Simulation summary

Compound; Case; Functional; Remark; Result
β-gallium oxide; Ca_{Ga}, octahedral Ga site, -1 charge state, free-carrier scattering neglected, directionally averaged; PBEsol (partly with r2SCAN force constants) + T-matrix and Boltzmann transport; "the same calculation in r2SCAN missed its lab check on dopants that give free carriers; the defect's scattering is probably a little low"; defect concentration for a 10% reduction in lattice thermal conductivity at room temperature 9.2e+19 per cm³
reaction 2 Ir(CH2CHCH2)(CO)3(g) + 9 AlH(CH3)2(g) → Ir2Al9(s) + 12 C2H2(g) + 6 CO(g) + 49/2 H2(g); -; CCSD(T) with measured sublimation enthalpies and rev-vdW-DF2's formation energy of the solid; -; ΔH(298 K) of reaction 23.70 eV